Computed values

At the PBEsol (partly with r2SCAN force constants) + T-matrix and Boltzmann transport level, Sr_Si in 4H-SiC (space group #186) (4H polytype, quasi-cubic (k) Si site, charge -2, no free-carrier scattering, 1e20 defects/cm³) (remark: the same calculation in r2SCAN missed its lab check on dopants that give free carriers; from a small supercell, whose images affect the defect strongly) shows a mean phonon-defect scattering rate τ⁻¹ at 2 THz from the mass perturbation VM alone of 0.44 ns⁻¹, a mean phonon-defect scattering rate τ⁻¹ at 3 THz from the mass perturbation VM alone of 3.0 ns⁻¹, a mean phonon-defect scattering rate τ⁻¹ at 4 THz from the mass perturbation VM alone of 16 ns⁻¹, a mean phonon-defect scattering rate τ⁻¹ at 6 THz from the mass perturbation VM alone of 270 ns⁻¹, a mean phonon-defect scattering rate τ⁻¹ at 8 THz from the mass perturbation VM alone of 80 ns⁻¹ and a mean phonon-defect scattering rate τ⁻¹ at 12 THz from the mass perturbation VM alone of 57 ns⁻¹. According to ωB97M-V//ωB97X-D3(BJ), SiH2Cl⁺ → SiHCl⁺ + H (gas phase) (remark: not checked against measurements) has a D(0 K) of 3.75 eV. According to PBEsol on HSE06 geometries, Mn_i in Si (charge 0, spin 3/2, about C3v symmetry, nucleus: Si with 4 Si at 2.32 to 2.35 Å, 4.8 Å from the atom with the most spin) has a net spin within the atom's Voronoi cell of 0.023 electrons. According to r2SCAN+rVV10, a shorted capacitor of polar (Pca21) Hf0.5Zr0.5O2 (001) between Ir(110) electrodes (8 cation planes thick, ordered alloy, fcc Ir strained to fit the film, abrupt single-domain model, polarization counted from cubic fluorite, polarized from bottom to top, with one O moved from the film's outermost layer into the electrode at the top interface, one per 79 Å², neutral cell, planes counted from the interface that the polarization points away from) (remark: not checked against measurements; an electrode reconstructed; the defect is spread over several sites) has a band shift due to the defect at cation plane 1, relative to EF of -0.03 eV, a band shift due to the defect at cation plane 2, relative to EF of -0.03 eV, a band shift due to the defect at cation plane 3, relative to EF of -0.04 eV, a band shift due to the defect at cation plane 4, relative to EF of -0.05 eV, a band shift due to the defect at cation plane 5, relative to EF of -0.06 eV and a band shift due to the defect at cation plane 6, relative to EF of -0.07 eV. At the ωB97M-V//ωB97X-D3(BJ) level, the gas-phase dissociation RuO2F2⁻ → RuO2F⁻ + F (remark: not checked against measurements) shows a D(0 K) of 3.41 eV. At the HSE06-D3(BJ)//r2SCAN+rVV10 level, the reaction Cu* + 2 Cl* + CH3OH(g) → Cu vacancy + CuCl(OCH3)(g) + HCl(g) at a top Cu atom (originally bonded to 4 Cl) on (001)-oriented CuCl2 surface (1.67 nm² cell) (remark: r2SCAN+rVV10 missed its lab check on which materials etch; a lower magnetic state may exist; its electronic state is in doubt) shows a net reaction energy per atom removed of 4.37 eV. At the transition-state theory on optB88-vdW//r2SCAN+rVV10 level, H2O adsorbed on a full inhibitor layer of 3-hexyne (bound by hexyne → C6H9* + ½ H2; 2.8 per nm²) on clean TiN(100) surface (1.78 nm² cell) (remark: r2SCAN+rVV10 missed its lab check on layers' densities and losses) shows an activation energy for molecular desorption from the Arrhenius equation at 250 °C of 0.94 eV, a base-10 logarithm of the rate constant for desorption of the intact molecule in s⁻¹ at 150 °C of 5.4, a base-10 logarithm of the rate constant for desorption of the intact molecule in s⁻¹ at 250 °C of 7.6, a base-10 logarithm of the rate constant for desorption of the intact molecule in s⁻¹ at 350 °C of 9.0 and a base-10 logarithm of the rate constant for desorption of the intact molecule in s⁻¹ at 450 °C of 10.0. At the HSE06 ΔSCF on r2SCAN+rVV10 geometries level, a Hf atom (in Cl3Hf; bonded to 3 Cl, and to 2 O of the surface) of the adsorbed product of the step HfCl4 → HfCl3* + Cl* on pristine (010) facet of β-phase Ga2O3 (coverage 0.73 per nm²) (remark: its lab check passed, but had no case like this; the surface is metastable, as it has a lower form; its calibration, in a metal, may not carry over; the product may have lower forms; less sure for a transition metal in a compound) shows a binding energy Eb of the hafnium 4f7/2 level with respect to the vacuum level of the surface without adsorbates (calibrated to one measured line) of 23.01 eV. At the r2SCAN+rVV10 level, Hf0.5Zr0.5O2:Sb (Pca2₁, 6.25% cation-site substitution, 1.56% of O sites vacant for charge balance) (stress-free, one quasi-random Hf15Zr15Sb2O63 cell, uniform polarization reversal with the polar and spacer layers swapping roles) shows an average anion displacement relative to the cations of 0.528 Å and a mean effective charge of an anion over its switching displacement of -1.91 e. According to r2SCAN+rVV10, AlN(10-10) (initially clean) + 3.2 HBr(ads) per nm² (0.93 nm² cell) has an initial mean Bader charge of surface Al later bonded to 1 added Br of 2.43 e, an average Bader charge on surface Al atoms with 1 added Br, after surface modification of 2.47 e, an initial mean bond distance to back-bonded N neighbors, intact bonds, for surface Al that takes up 1 added Br of 1.810 Å and an average length of the unbroken Al–N back bonds after surface modification, for surface Al atoms with 1 added Br attached of 1.874 Å. According to r2SCAN on r2SCAN+rVV10 geometries, the adsorbed product of the step O-Hf(NEtMe)3* + H2 → O-HfH(NEtMe)2* + HNEtMe (earlier: Hf(NEtMe)4 binds at O-H and loses NEtMe as HNEtMe) on α-cristobalite SiO2(101) with 4.9 single silanols per nm² (coverage 0.61 per nm²) (remark: the product may have lower forms) has an adsorbate-induced VL shift vs. the surface before adsorption of -0.32 eV. At the rev-vdW-DF2 level, BH2F adsorbed on Ru(0001) (remark: a bond is so stretched that an adsorbate may be little more than its pieces) shows a nearest surface Ru distance from adsorbate B of 2.16 Å, a nearest surface Ru distance from adsorbate H of 1.67 Å and a length of the B–F bond in the adsorbed state of 1.34 Å. At the RPBE ΔSCF on r2SCAN+rVV10 geometries level, a C atom (in C4H4; bonded to H and C, and to 2 W of the surface) of reacted thiophene (split into C4H4 (on W) and S (on W)) on pristine tungsten (110) substrate (coverage 0.88 per nm²) (remark: not checked against measurements; other products may be lower) shows a core-level C 1s binding-energy shift (relative to C bonded to H, C and S in gaseous thiophene, after adding the adsorbate-free surface's work function) of -3.03 eV. At the optB88-vdW//rev-vdW-DF2 level, the reaction Ni(acac)* → Ni* + acac* on Ni/Si-terminated NiSi(111) (acac: acetylacetonate) (remark: this method puts whole depositions too far uphill) shows an energy of reaction with all species adsorbed separately of -0.39 eV. At the ωB97M-V//PBE0-D3(BJ) level, the gas-phase reaction WOCl4 + HF → WOFCl3 + HCl (remark: not checked against measurements; the barrier from the reactants' complex may be much higher) shows a Δ‡H (one step, 298 K, from separated reactants) of 21.4 kJ/mol, a one-step Gibbs activation energy at 298 K and 1 bar with respect to the free reactants of 64 kJ/mol, a one-step Gibbs activation energy at 500 K and 1 bar with respect to the free reactants of 93 kJ/mol and a one-step Gibbs activation energy at 700 K and 1 bar with respect to the free reactants of 122 kJ/mol. At the r2SCAN on r2SCAN+rVV10 geometries level, reacted H2Se (split into Se (on Ir) and 2 × H (on Ir)) on bare Ir(111) (coverage 0.98 per nm²) (remark: other products may be lower) shows a Φ (with adsorbate) of 5.24 eV. According to r2SCAN with semicore states, an In atom (bonded to 5 O at 2.00 to 2.51 Å) in amorphous In-Ga-Zn-O (In:Ga:Zn = 3:2:1) (defect-free, quenched sample 1) (remark: such values missed their lab check, which had only other elements; a learned potential made the glass) has an indium-115 quadrupolar coupling C_Q of -362 MHz. According to binary-encounter-Bethe (BEB) theory on Hartree-Fock orbitals with an ωB97M-V threshold, gaseous SiCl2(OEt) (name: dichloro(ethoxo)silicon) (remark: not checked against measurements) has an electron-impact TICS at 70 eV of 15.0 Å², an electron-impact TICS at 100 eV of 14.7 Å², an electron-impact TICS at 200 eV of 11.7 Å², an electron-impact TICS at 500 eV of 6.84 Å² and an electron-impact TICS at 1000 eV of 4.14 Å². According to r2SCAN-D4//ωB97X-D3(BJ), gas-phase dissociative attachment (e + Ru(CO)2(PF3) → PF3⁻ + Ru(CO)2) (remark: not checked against measurements) has a minimum energy thermochemically required for the reaction at 0 K of 1.90 eV. At the binary-encounter-Bethe (BEB) theory on Hartree-Fock orbitals with an ωB97M-V threshold level, gaseous IrCp(CO)(NH3) (name: ammine(carbonyl)(cyclopentadienyl)iridium) (remark: not checked against measurements; Hartree-Fock's electronic state may differ from DFT's) shows a rate coefficient for ionization by electron impact (Maxwell–Boltzmann distribution, k_BT_e = 2 eV) of 2e-15 m³/s, a rate coefficient for ionization by electron impact (Maxwell–Boltzmann distribution, k_BT_e = 3 eV) of 9.6e-15 m³/s, a rate coefficient for ionization by electron impact (Maxwell–Boltzmann distribution, k_BT_e = 5 eV) of 4.3e-14 m³/s and a rate coefficient for ionization by electron impact (Maxwell–Boltzmann distribution, k_BT_e = 10 eV) of 1.8e-13 m³/s. At the a collision-limit estimate on ωB97M(2)//PBE0-D3(BJ) level, the gas-phase reaction GaEt3(NH3) → GaEt3 + NH3 (remark: not checked against measurements) shows an upper bound on log10(k∞/s⁻¹) at 200 °C of 9.5, an upper bound on log10(k∞/s⁻¹) at 300 °C of 10.8 and an upper bound on log10(k∞/s⁻¹) at 400 °C of 11.7. According to LAK on r2SCAN geometries, a Ga atom (with a share of the trapped electrons; neighbours O at 1.92, 1.95 and 2.20 Å; nearest metal Ga at 2.81 Å; 1.52 Å from the defect) at an O vacancy holding one H (charge -1; as H on metal; the missing O was bonded to 1 In and 3 Ga; nearest metals Ga at 1.5 Å, Ga at 2.1 Å, Ga at 2.1 Å, In at 2.3 Å and In at 3.5 Å) in amorphous In-Ga oxide (In:Ga = 1:5) (remark: such values missed their lab check; a learned potential made the glass; metals trap two of the electrons, and in HSE06 such forms are almost never as stable as charge +1; the sign means little, as η is near 1) has a ⁷¹Ga quadrupolar coupling constant C_Q of -21.6 MHz and an electric field gradient asymmetry parameter of 0.90. According to HISS, a V_O complex with 2 N replacing 2 neighboring O, near the a-Al2O3/a-InGaZnO4 interface (0.2 Å into the amorphous InGaZnO4 from interface 1) (remark: one site in one model; a metastable level in HSE06; the defect moves or rebonds away from this site; includes a wider rearrangement of the stack; the same calculation in HSE06 missed its lab check) has a defect level (+3/+2) above EV of a-InGaZnO4 of 3.00 eV and a defect level (+2/+1) above EV of a-InGaZnO4 of 3.16 eV. According to DFT-r2SCAN, Cu_i in Cu3Al (space group #59) (with the a axis shorter than b) (remark: a host atom left its site as it relaxed; another form has nearly the same energy) has an Ω_rel (supercell size: 192 sites) of 22.5 Å^3, a shortest defect–Cu distance of 2.14 Å and a Bader net charge of the copper atom forming the defect of -0.82 e. At the r2SCAN+rVV10 level, La,F-codoped t-Hf0.5Zr0.5O2 (P42/nmc) with 3.12% La on the cation sublattice and 1.56% F on the anion sublattice (stress-free, one quasi-random Zr16Hf15LaO63F cell) (remark: not checked against measurements) shows an ε∞ (mean) of 4.89. At the DFT-r2SCAN level, Co substituting for Ru at the Σ3 (112)[1-10] symmetric tilt grain boundary in CsCl-type RuAl (1.15 solute atoms per nm²) shows a d_min(Co-Ru) of 2.47 Å, a d_min(Co-Al) of 2.55 Å, a q_Bader(Co solute) of -0.39 e and a GB expansion along the plane normal, referenced to the clean GB of -0.01 Å. According to DFT-r2SCAN, an O atom (bonded to 1 In and 2 Ga; 3.01 Å from the defect) at an O vacancy (charge 0; the missing O was bonded to 1 In, 1 Ga and 1 Zn; nearest metals Ga at 1.6 Å, Zn at 1.7 Å, In at 2.3 Å, In at 3.0 Å and Zn at 3.1 Å) in amorphous In-Ga-Zn-O (In:Ga:Zn = 4:2:3) (remark: not checked against measurements; a learned potential made the glass; with the core hole its sign may differ) has an initial-state ΔBE(O 1s) vs. the O mean in the defect-free film of -0.01 eV and an initial-state contribution to the O 1s binding energy shift, referenced to the same atom with no defect present of -0.21 eV. According to transition-state theory on r2SCAN-D4//PBE0-D3(BJ), the gas-phase reaction SeH(OH) → Se + H2O (remark: not checked against measurements; the products need a change of spin) has a log10[k∞(200 °C)/s⁻¹] of -5.6, a log10[k∞(300 °C)/s⁻¹] of -2.3 and a log10[k∞(400 °C)/s⁻¹] of 0.0. At the detailed balance with unit sticking on r2SCAN+rVV10//rev-vdW-DF2 level, surface-bound F atom on Si-terminated NbSi2(10-12) (remark: the same calculation in rev-vdW-DF2 missed its lab check on binding energies) shows a log10 k_des (s⁻¹) at 200 °C of -38.8, a log10 k_des (s⁻¹) at 300 °C of -29.5 and a log10 k_des (s⁻¹) at 400 °C of -22.9. At the DFT-r2SCAN level, zinc and hafnium co-doped GaN, hexagonal BN-like polymorph with planarity enforced, 25% and 25% of cation sites respectively (stress-free, one quasi-random Ga24Zn12Hf12N48 cell) (remark: not checked against measurements) shows an a lattice parameter of 3.448 Å and a c-axis lattice parameter of 4.673 Å. According to LAK + Boltzmann transport with a constant mean free path, Li2AgSn (space group #225) (r2SCAN structure) (remark: not checked against measurements; the lattice has imaginary phonons at 295 K in one or more functionals) has a three-axis average of the transverse orbital MR at a field-mean free path product of 100 T nm of 0.64 %, a three-axis average of the transverse orbital MR at a field-mean free path product of 1000 T nm of 28 %, an orbital magnetoresistance with field parallel to current (average of three axes, B times mean free path = 100 T nm) of 0.31 % and an orbital magnetoresistance with field parallel to current (average of three axes, B times mean free path = 1000 T nm) of 13 %. At the ωB97X-V level, an intermediate of the gas-phase reaction WCl5 + Si(NH2)4 → W(NHSi(NH2)3)Cl4 + HCl (doublet, whose only reacting bonds are the old H-N and the new W-N; second reactant: a molecular model of an amino group; surface modeled: silicon nitride) shows a tungsten–chlorine distance for the bond that the reaction cleaves of 3.97 Å, a Mayer bond order of the reaction's scissile W–Cl bond of 0.06, a hydrogen–nitrogen distance for the bond that the reaction cleaves of 1.05 Å, a Mayer bond order of the reaction's scissile H–N bond of 0.81, a W–N distance (bond formed in the reaction) of 2.20 Å and a Mayer bond index of the W-N bond that the reaction creates of 0.65.